compound; method; remark; total energy with respect to the Fmm2 structure [meV per atom]
2H-tantalum disulfide; PET-OMat-S (machine-learned potential); doubtful: it includes the strain energy of another functional's geometry; -0.48